Simulation summary

6H-SiC (P6₃mc), temperature: 300, carriers: electrons, doping: 19 by DFT-r2SCAN => thermoelectric power factor (PF) anisotropy ratio, best/worst axis, with electron doping optimised for the best axis (AMSET, T = 300 K) 4.6, ZT at optimal n-type doping (T = 300 K, assumed κL) 1.06, conduction-band deformation potential 3.6 eV, ε∞ used in AMSET 6.6, static dielectric constant εs (AMSET input) 9.9, effective POP energy 121 meV
orthorhombic BiSbSe₃, temperature: 300, carriers: electrons, doping: 19 by DFT-r2SCAN => thermoelectric power factor (PF) anisotropy ratio, best/worst axis, with electron doping optimised for the best axis (AMSET, T = 300 K) 1.1, ZT at optimal n-type doping (T = 300 K, assumed κL) 0.33, conduction-band deformation potential 2.0 eV, ε∞ used in AMSET 15.1
LiNbO3-type ZnSnO3 (R3c), temperature: 300, carriers: electrons, doping: 19 by DFT-r2SCAN => thermoelectric power factor (PF) anisotropy ratio, best/worst axis, with electron doping optimised for the best axis (AMSET, T = 300 K) 1.0, ZT at optimal n-type doping (T = 300 K, assumed κL) 0.08, conduction-band deformation potential 8.1 eV, ε∞ used in AMSET 4.3, static dielectric constant εs (AMSET input) 15.8, effective POP energy 58 meV